compound & symmetry & case & functional & remark & ω$_{max}$(Γ) [cm⁻¹] \\
\hline
Ag2Al2STe3 & C2 & at 1.5 GPa & hybrid DFT (HSE06) & without LO-TO splitting & 416 \\
Ti$_{2}$PtS$_{2}$Se$_{4}$ & P3m1 & - & rVV10 & without LO-TO splitting & 317 \\